Formula & Space group & System & Method & Result \\
\hline
Sr4CoSbO8 & Cmmm & treated as non-magnetic & r²SCAN & bulk modulus 132 GPa \\
PbLa2Br2 & R-3m & - & r²SCAN+rVV10 & density 5.95 g/cm³; energy above competing phases 16 meV/atom; cohesive energy 4.49 eV/atom \\